hexagonal molybdenum diarsenide in P6$_3$/mmc, no. 194 | r2SCAN-L | formation energy -0.16 eV atom⁻¹
monoclinic Pb$_2$HfGeN$_4$ in Cm, no. 8 | OFR2 | formation energy -0.44 eV atom⁻¹
Sr2AgAs in Fm-3m | HSE06 hybrid DFT (remark: doubtful: it includes the strain energy of another functional's geometry) | formation energy -0.76 eV atom⁻¹
monoclinic MoSnPtS$_6$ in Cm, no. 8 | rVV10 | formation energy -0.48 eV atom⁻¹
NbPd2Al3 in P4/mmm | TM | formation energy -0.67 eV atom⁻¹
hexagonal Ca$_3$Sr$_3$As$_4$P$_2$ in P-62m, no. 189 | PET-OMAD-S (machine-learned potential) | formation energy -1.08 eV atom⁻¹
Zr2S3Se in Pm | r2SCAN+rVV10 | formation energy -1.80 eV atom⁻¹
trigonal ordered Ga$_{0.5}$Al$_{0.5}$P$_{0.75}$Sb$_{0.25}$ in P3m1, no. 156 | r2SCAN meta-GGA | formation energy -0.48 eV atom⁻¹
cubic IrPTe in P2$_1$3, no. 198 | r2SCAN+D3(BJ)-ATM | formation energy -0.61 eV atom⁻¹
tetragonal CaMg$_2$Cd$_2$ in I4/mmm, no. 139 | r2SCAN meta-GGA | formation energy -0.19 eV atom⁻¹
rhombohedral ordered Cd$_{0.25}$Hg$_{0.75}$S$_{0.75}$Se$_{0.25}$ in R3m, no. 160 | DFT (PBEsol) | formation energy -0.28 eV atom⁻¹
tetragonal Ti$_2$RhNi in P4/mmm, no. 123 | MS-PBEl | formation energy -0.60 eV atom⁻¹
InSn2 in C2/m | DFT-LDA | formation energy 0.09 eV atom⁻¹
rhombohedral ordered SnHgSe$_{0.5}$Te$_{1.5}$ in R3m, no. 160 | r2SCAN+rVV10 | formation energy -0.21 eV atom⁻¹
TiCu3 in Pm-3m | DFT-LDA (remark: doubtful) | formation energy 0.13 eV atom⁻¹
tetragonal YTi$_2$TaO$_8$ in I-4m2, no. 119 | r2SCAN meta-GGA | formation energy -3.28 eV atom⁻¹